Computed values

fluorite-type NiSi2, +0.75% isotropic strain within the (001) plane
functional: PBE
mean density of states in a window of roughly ±0.2 eV centred on E_F: 0.300 states/eV per atom
average Fermi velocity: 6.862 10⁵ m/s
ΔE vs. the undeformed cell: 0.409 meV per atom
average in-plane stress (tensile positive): 0.700 GPa

orthorhombic NbAg in Pmma
functional: r2SCAN
mean density of states in a window of roughly ±0.2 eV centred on E_F: 0.604 states/eV per atom
average Fermi velocity: 5.039 10⁵ m/s

monoclinic Pb4C3Ge in Cm
functional: optB88-vdW
mean density of states in a window of roughly ±0.2 eV centred on E_F: 0.343 states/eV per atom

orthorhombic Sc3RhC4 in Immm
functional: WC
mean density of states in a window of roughly ±0.2 eV centred on E_F: 0.346 states/eV per atom

monoclinic Ca2ZnGe3H2 in Pm, (100)-plane biaxial strain: +1.6%, cell clamped out of plane
functional: PBEsol
mean density of states in a window of roughly ±0.2 eV centred on E_F: 0.046 states/eV per atom
ΔE vs. the undeformed cell: 4.487 meV per atom
average in-plane stress (tensile positive): 2.458 GPa

trigonal ReSSe in P-3m1, +3% isotropic strain within the (0001) plane
functional: PBE+D3(BJ)
mean density of states in a window of roughly ±0.2 eV centred on E_F: 0.714 states/eV per atom
ΔE vs. the undeformed cell: 8.108 meV per atom
average in-plane stress (tensile positive): 2.679 GPa

tetragonal Co3Fe2Ni5 in P4/mmm
functional: PBEsol
mean density of states in a window of roughly ±0.2 eV centred on E_F: 1.396 states/eV per atom
spin polarisation near the Fermi level: -78.00 %
largest local spin magnetic moment μ_spin: 2.794 Bohr magnetons

trigonal VSe2 in P-3m1
functional: r2SCAN+rVV10
mean density of states in a window of roughly ±0.2 eV centred on E_F: 0.476 states/eV per atom
average Fermi velocity: 1.868 10⁵ m/s
spin polarisation near the Fermi level: 82.02 %
largest local spin magnetic moment μ_spin: 1.324 Bohr magnetons

orthorhombic Ni3Pd in Pmm2
functional: WC
mean density of states in a window of roughly ±0.2 eV centred on E_F: 1.905 states/eV per atom
average Fermi velocity: 1.802 10⁵ m/s
spin polarisation near the Fermi level: -81.46 %
largest local spin magnetic moment μ_spin: 0.737 Bohr magnetons

trigonal HfSe2 in P-3m1, at the lattice parameters of HfS2
functional: RPBE
mean density of states in a window of roughly ±0.2 eV centred on E_F: 0.115 states/eV per atom

Co2Cu in I4/mcm, at 12 GPa
functional: PBEsol
mean density of states in a window of roughly ±0.2 eV centred on E_F: 1.081 states/eV per atom
spin polarisation near the Fermi level: -69.64 %
largest local spin magnetic moment μ_spin: 1.667 Bohr magnetons

MoFeGa in I4mm, +1.2% uniaxial strain along [001]
functional: r2SCAN
remark: doubtful
mean density of states in a window of roughly ±0.2 eV centred on E_F: 0.694 states/eV per atom
average Fermi velocity: 3.140 10⁵ m/s